ZrCoAs (F-43m) / DFT-PBE / V/N: 16.6 A^3/atom
hexagonal YCo$_3$Ga$_2$ (No. 191) / DFT-r2SCAN / computed energy gap: 0.00 eV
monoclinic Sr$_2$VSb$_3$O$_{12}$ (No. 3), no spin / r2SCAN+U / V/N: 14.1 A^3/atom
monoclinic NaMnPd$_2$O$_6$ (No. 12) / r2SCAN+U / B: 60 GPa / modulus of rigidity: 34 GPa / tensile modulus: 86 GPa
orthorhombic copper iron disulfide (CuFeS$_2$) (No. 33) / DFT-r2SCAN / maximum altermagnetic splitting ΔE$_{max}$: 0.08 eV / average altermagnetic spin splitting: 0.011 eV / E(lowest non-altermagnetic order) − E(lowest altermagnetic order): 90.8 meV per magnetic atom
LiMnRe3O12 (Pm) / PBE+U / mass density: 3.37 g/cm3
rhombohedral Sr$_2$BN$_2$Br (No. 166) / DFT-r2SCAN / computed lowest direct bandgap: 3.31 eV
monoclinic Cu$_7$Mn$_3$O$_{10}$ (No. 12) / DFT-r2SCAN / V/N: 13.7 A^3/atom
tetragonal GdMg$_2$Cu$_3$ (No. 129) / DFT-r2SCAN / maximum local moment m$_{max}$: 7.12 Bohr magnetons / μ$_{0M}$: 0.00 T / absolute spin polarisation at the Fermi level: 0.0 % / lowest energy among non-FM spin configurations, referenced to FM: -19 meV per magnetic atom
orthorhombic TaReB$_2$ (No. 38) / DFT-r2SCAN / mass density: 15.33 g/cm3 / E$_{compound}$ − E$_{competing}$ phases: 146 meV/atom / energy of cohesion: 7.48 eV per atom / electronic density of states at the Fermi level N(E$_F$): 0.39 per eV per atom
orthorhombic NaLi$_3$SiS$_4$ (No. 41) / r2SCANh / total magnetic moment per atom: 0.00 μB per atom
tetragonal TlCu(CN)$_2$ (No. 123) / HSE06, on the structure from r2SCAN / HSE06 electronic dielectric constant: 3.36
cubic titanium diberyllide (TiBe$_2$) (No. 227) / DFT-PBEsol / maximum local moment m$_{max}$: 0.72 Bohr magnetons / μ$_{0M}$: 0.38 T / absolute spin polarisation at the Fermi level: 2 % / lowest energy among non-FM spin configurations, referenced to FM: 29 meV per magnetic atom
minrecordite CaZn(CO$_3$)$_2$ / DFT-HSE06 / total magnetic moment per atom: 0.00 μB per atom
La4Pt5Bi (P4/m), no spin / DFT-PBE / mass density: 11.72 g/cm3 / energy of cohesion: 5.79 eV per atom / electronic density of states at the Fermi level N(E$_F$): 0.49 per eV per atom
tetragonal dipotassium peroxide (KO) (No. 139) / r2SCAN+U / maximum local moment m$_{max}$: 0.93 Bohr magnetons / μ$_{0M}$: 0.28 T / lowest energy among non-FM spin configurations, referenced to FM: 2.3 meV per magnetic atom
Na2RaSiO4 (P21/m) / DFT-r2SCAN / computed energy gap: 4.15 eV
tetragonal BaRuSbF (No. 123) / DFT-r2SCAN / modulus of rigidity: 31 GPa / tensile modulus: 81 GPa
orthorhombic LuIrSe$_3$ (No. 62) / DFT-r2SCAN / V/N: 20.9 A^3/atom
tetragonal ZnCoGeS$_4$ (No. 121), transition: Néel / r2SCAN fit to orders / Curie–Weiss temperature Θ$_{CW}$ from exchange parameters fitted to magnetic orderings: -580 K / magnon bandwidth from energy mapping: 74 meV / magnon velocity from energy mapping: 25.3 km/s
tetragonal LiBeAs (No. 129) / DD-r2SCANH with spin-orbit coupling / computed energy gap: 1.82 eV
monoclinic KB$_2$PO$_6$ (No. 4) / DFT-r2SCAN / V/N: 12.5 A^3/atom
BiAsO4 (P3121) / DFT-PBE / computed lowest direct bandgap: 3.63 eV
orthorhombic CaInBr$_3$ (No. 63) / r2SCAN+rVV10 / total magnetic moment per atom: 0.00 μB per atom
monoclinic Li$_3$AlS$_3$ (No. 5) / DD-RSH-CAM / computed E$_g$^dir − E$_g$ (DD-RSH-CAM): 0.20 eV
orthorhombic Mn$_3$Fe$_2$B$_2$ (No. 38) / DFT-r2SCAN / V/N: 10.2 A^3/atom
chalcopyrite manganese germanium diarsenide / DFT-r2SCAN / maximum altermagnetic splitting ΔE$_{max}$: 0.31 eV / average altermagnetic spin splitting: 0.040 eV / E(lowest non-altermagnetic order) − E(lowest altermagnetic order): 21.0 meV per magnetic atom
monoclinic BaHgTe$_2$ (No. 12) / r2SCAN+rVV10 / total magnetic moment per atom: 0.00 μB per atom
tetragonal CsLiZnO$_2$ (No. 119) / DFT-HSE06 / computed energy gap: 4.11 eV
scheelite-type gadolinium lithium fluoride / DFT-PBE / maximum local moment m$_{max}$: 6.83 Bohr magnetons / μ$_{0M}$: 0.00 T / lowest energy among non-FM spin configurations, referenced to FM: -1 meV per magnetic atom
triclinic ZnNiMn$_3$O$_8$ (No. 1) / DFT-PBE / mass density: 5.28 g/cm3 / E$_{compound}$ − E$_{competing}$ phases: 28 meV/atom / energy of cohesion: 4.77 eV per atom
orthorhombic Ag$_3$U$_4$O$_{13}$ (No. 38) / r2SCAN+U / maximum local moment m$_{max}$: 0.87 Bohr magnetons / μ$_{0M}$: 0.02 T / absolute spin polarisation at the Fermi level: 0.0 % / lowest energy among non-FM spin configurations, referenced to FM: 683 meV per magnetic atom